Compound	Symmetry	Case	lab value	Method	a-axis lattice constant [Å]	Cell parameter along the c axis [Å]	Density [g/cm^3]	Nearest-neighbor distance averaged over all atoms [Å]	Minimum first-shell coordination distance d_min of Al [Å]	Largest Al–ligand distance in the first coordination shell [Å]
Al2CO	P-6m2	at 9 GPa	Al2CO (wurtzite type, P63mc) at ambient pressure: density 3.09 g/cm³ (X-ray density, x-ray diffraction)	GGA-PBEsol	3.395	4.018	3.393	1.960	1.960	2.009